Compound	Space group	System	Method	Remark	K_0 [GPa]
orthorhombic Ru₂InYO₇	Imma, #74	-	SevenNet-l3i5 (machine-learned potential)	not the ground state	168
cubic Pt₃Mo	Pm3̄m, #221	-	rev-vdW-DF2	-	262
trigonal MgSrBaH₆	P3m1, #156	-	r2SCAN meta-GGA	-	43
GdPt3Ge	P4mm	on the lattice of ScPt3Ge	PET-OMat-S (machine-learned potential)	-	83
orthorhombic Lu₃CAs	Cmcm, #63	-	PET-OMat-S (machine-learned potential)	-	89
tetragonal Zn₃Rh₄Sb	I4/mmm, #139	-	PET-MAD-S 1.6 (machine-learned potential)	-	169
rhombohedral MoHf₄	R3̄m, #166	-	HSE06 hybrid DFT	-	125
Cu2AlBSe4	Ama2	-	PET-OMat-S (machine-learned potential)	-	70
tetragonal ZnPd₃Sc₄	P4/mmm, #123	-	BEEF-vdW	-	95
cubic SnCo₂Sc	Pm3̄m, #221	-	GGA-PBEsol	-	145
Ti4ZnCd	Pmmn	-	GGA-PBEsol	-	107
TiMnSe8	P422	-	MACE-MPA-0 (machine-learned potential)	-	27